Calculated properties

r²SCAN ΔSCF run on amorphous InGaZnO4 of low density (5.24 g/cm³), nearest metal to an H on metal at interstitial H (charge -1) (remark: not checked against measurements; a learned potential made the glass; without the cell's charged background, about 0.2 eV higher per unit of positive charge; some sites aren't minima in HSE06; some sites include a lasting rearrangement of the glass; most sites probably have a lower form) finished: core-level Zn 2p binding-energy shift (relative to its element's mean in the defect-free film, mean over 12 sites where that is Zn) = -0.12 eV, core-level Zn 2p binding-energy shift (relative to its element's mean in the defect-free film, lowest of 12 sites where that is Zn) = -0.54 eV, core-level Zn 2p binding-energy shift (relative to its element's mean in the defect-free film, highest of 12 sites where that is Zn) = 0.39 eV